F on P's site in zinc-blende AlP [F-43m] (neutral, F relaxed off the site, like an interstitial beside a vacancy) was studied in r²SCAN, where its off-center displacement of F equals 1.25 Å.